DFT (r2SCAN) run on Zr5Sn2C3 in No. 166 finished: interband ε2 (3 eV) = 14, interband ε2 (5 eV) = 11
DFT (r2SCAN) run on Sc2TiRu2 in Cmmm finished: interband ε2 (0.5 eV) = 25, interband ε2 (0.75 eV) = 17, interband ε2 (1 eV) = 18, interband ε2 (1.25 eV) = 19, interband ε2 (1.5 eV) = 18, interband ε2 (2 eV) = 27
r²SCAN+rVV10 run on PdGe3Te4 in No. 44 finished: interband ε2 (0.5 eV) = 92, interband ε2 (0.75 eV) = 79, interband ε2 (1 eV) = 65, interband ε2 (1.25 eV) = 65, interband ε2 (1.5 eV) = 61, interband ε2 (2 eV) = 30
DFT (r2SCAN) run on Ta2RhAu in No. 99 finished: interband ε2 (3 eV) = 23, interband ε2 (5 eV) = 11
DFT (r2SCAN) run on TiCu4ZnAl2 in No. 123 finished: interband ε2 (3 eV) = 15, interband ε2 (5 eV) = 9.5
r²SCAN+rVV10 run on Sn2SbTe4 in No. 65 finished: interband ε2 (3 eV) = 22, interband ε2 (5 eV) = 2.6
DFT (r2SCAN) run on Sr2Pt3 in No. 64 finished: interband ε2 (0.5 eV) = 19, interband ε2 (0.75 eV) = 20, interband ε2 (1 eV) = 22, interband ε2 (1.25 eV) = 21, interband ε2 (1.5 eV) = 21, interband ε2 (2 eV) = 12
DFT (r2SCAN) run on Pd4Cu4Ag in No. 2 finished: interband ε2 (0.5 eV) = 38, interband ε2 (0.75 eV) = 35, interband ε2 (1 eV) = 37, interband ε2 (1.25 eV) = 31, interband ε2 (1.5 eV) = 24, interband ε2 (2 eV) = 17
DFT (r2SCAN) run on NdOs2B2 in No. 70 finished: interband ε2 (0.5 eV) = 36, interband ε2 (0.75 eV) = 23, interband ε2 (1 eV) = 21, interband ε2 (1.25 eV) = 19, interband ε2 (1.5 eV) = 20, interband ε2 (2 eV) = 23
DFT (r2SCAN) run on ScZrIr6 in No. 123 finished: interband ε2 (3 eV) = 20, interband ε2 (5 eV) = 13
DFT (r2SCAN) run on MnFe2Ru in No. 216 finished: interband ε2 (0.5 eV) = 107, interband ε2 (0.75 eV) = 69, interband ε2 (1 eV) = 49, interband ε2 (1.25 eV) = 35, interband ε2 (1.5 eV) = 35, interband ε2 (2 eV) = 34
DFT (r2SCAN) run on CaPdCuSi2 in No. 119 finished: interband ε2 (3 eV) = 8.6, interband ε2 (5 eV) = 6.7